At the HSE06 level, interstitial Ga near the interface of amorphous SiO2 on amorphous InGaZnO4 (model 2) (0.9 Å into the amorphous InGaZnO4 from interface 2, bonded to 5 O at charge +3, bonded to 3 O + 1 Si at charge +1, Fermi level at the VBM of amorphous InGaZnO4, against α-Ga) (remark: one site in one model; includes a wider rearrangement of the stack; a hybrid's energy for a metal is a doubtful reference; not checked against measurements) shows a ΔEf, charge state +1 of -2.05 eV.
At the HISS level, an In vacancy near the interface of pseudomorphic In0.5Ga0.5As on InP(001) (2.2 Å into the In0.5Ga0.5As from interface 1, at a site bonded to 4 As, Fermi level at the VBM of In0.5Ga0.5As, against tetragonal In) (remark: one site in one model; the defect moves or rebonds away from this site; not converged with the cell's size; a hybrid's energy for a metal is a doubtful reference; not checked against measurements) shows a ΔEf, charge state 0 of 4.01 eV.
At the HISS level, near-interfacial oxygen vacancy in the SiO2/GaN(1-100) system (interface 1, 1.5 Å into a-SiO2, site CN = 2 (Si), εF at VBM of GaN, μ set by the O2 molecule) (remark: one site in one model; a nearby site is lower; a lower state of another sort isn't counted; not checked against measurements) shows a ΔEf, charge state +1 of 4.11 eV.
According to HISS, interstitial Si atom in the vicinity of the SiO2/Si3N4 interface (2.4 Å into the amorphous Si3N4 from interface 1, bonded to 2 N + 1 O + 1 Si at charge +2, bonded to 2 N + 1 Si at charge -2, Fermi level at the VBM of amorphous Si3N4, against Si) (remark: one site in one model; includes a wider rearrangement of the stack; not checked against measurements) has a ΔEf, charge state +1 of -0.30 eV.
At the HSE06 level, interstitial O near the interface of amorphous ZrO2 on amorphous SiO2 (0.6 Å into the amorphous ZrO2 from interface 1, bonded to 2 O at charge +2, bonded to 2 Si + 1 Zr at charge -2, Fermi level at the VBM of amorphous ZrO2, against O2 molecules) (remark: one site in one model; includes a wider rearrangement of the stack; the defect moves or rebonds away from this site; not converged with the cell's size; its depth differs with its charge; not checked against measurements) shows a ΔEf, charge state -1 of 3.17 eV.
At the r²SCAN+rVV10//rev-vdW-DF2 level, Co(CO)2 on Al/Co-terminated CoAl(110) with 6.6 preadsorbed Al(CH3) per nm² (lateral cell area: 0.91 nm²) (remark: the same calculation in rev-vdW-DF2 missed its lab check on clean surfaces; the layer rearranges into a higher form than its reference, and a lower one may exist; an adsorbed state may be short-lived; the slab's lower magnetic state isn't used) shows a formation energy relative to Co(s), CH4(g), H2O(g) and H2(g) of 3.03 eV.
According to RPBE//rev-vdW-DF2, Al(Me-amd) adsorbed on Al/Cu-terminated θ-CuAl2(101) (Me-amd: N,N'-dimethylacetamidinate) (remark: the same calculation in rev-vdW-DF2 missed its lab check) has a formation energy relative to Al(s), CH4(g), NH3(g) and H2(g) of 4.47 eV.
At the RPBE//rev-vdW-DF2 level, Ni(CH2CHCH2)Cp adsorbed on Ni-terminated δ-Ni2Si(100) (axes b < a < c) precovered with 7.6 H per nm² (1.05 nm² cell) (remark: the same calculation in rev-vdW-DF2 missed its lab check on clean surfaces) shows a formation energy relative to gaseous Ni(CH2CHCH2)Cp of 0.27 eV.